formula, space group, functional, remark, result
HgZn3Se4, I-42m, HSE06, -, E-modulus 66.4 GPa; modulus of rigidity 25 GPa; bulk modulus 59 GPa
BaMnF6, R-3m, r2SCAN+U, the magnetic order is undecided, site magnetic moment (max.) 2.50 Bohr magnetons; magnetisation μ_0M 0.32 T; energy by which FM order is favored over the best competing order 0.0 meV per magnetic atom
Fe6Al2B, P-62m, r2SCAN+DMFT at 600 K with a fixed double counting, -, "DMFT magnetic-ion character of the band-edge states (lesser of the two edge values, 0 if there is no gap or a broad band defines it) 0.00 %"
LiYRuH6, F-43m, r2SCAN, -, computed electronic band gap 3.02 eV